Computed values

1. V_O + S near the interface of a-HfO2 on a-In2O3, 5.4 Å into the amorphous HfO2 from interface 1: TASK (remark: one site in one model; one charge is only metastable; the defect moves or rebonds away from this site; a nearby site is lower; a lower state of another sort isn't counted; includes a wider rearrangement of the stack; an unsure charge correction; its depth differs with its charge; the same calculation in HSE06 missed its lab check) Fermi level above the amorphous In2O3 VBM at which charge states +6 and +5 have equal formation energy 3.25 eV